Computed values

r2SCAN+SOC predicts that Mo substituting for Zr (7-fold site) in Zr5InPb3 [P63/mcm] (1 in 20) has a density of electronic states g(E) within roughly 0.4 eV on either side of the Fermi level of 0.612 states/eV per atom.
DFT (LDA) predicts that TiRu6Al5 [C2/m] has a density of electronic states g(E) within roughly 0.4 eV on either side of the Fermi level of 0.755 states/eV per atom.
r2SCAN+D3(BJ)-ATM predicts that SrRuSi3 [I4mm] has a density of electronic states g(E) within roughly 0.4 eV on either side of the Fermi level of 0.471 states/eV per atom.
hybrid DFT (HSE06) predicts that a zirconium atom occupying a titanium lattice site in TiNbCo6 [Fm-3m] (1/4 substitution) has a density of electronic states g(E) within roughly 0.4 eV on either side of the Fermi level of 0.312 states/eV per atom.
SG4 gives Sr4YPt4 [C2/m] a density of electronic states g(E) within roughly 0.4 eV on either side of the Fermi level of 0.452 states/eV per atom.
DFT-PBEsol gives a nickel atom occupying a platinum lattice site in Ir3Pt [C2/m] (1/9 substitution) a density of electronic states g(E) within roughly 0.4 eV on either side of the Fermi level of 1.091 states/eV per atom.
hybrid DFT (HSE06) gives Na4TcO5 [I4] (remark: doubtful: the cells may be in different spin or electronic states, so their differences needn't come from the stated change) a density of electronic states g(E) within roughly 0.4 eV on either side of the Fermi level of 0.280 states/eV per atom.
DFT (r2SCAN) gives CsRbAg2Br6 [I-4m2] a density of electronic states g(E) within roughly 0.4 eV on either side of the Fermi level of 0.234 states/eV per atom and an enthalpy of mixing ΔH_mix from the I4/m end members RbAgBr3 and CsAgBr3 of 0.713 meV/atom.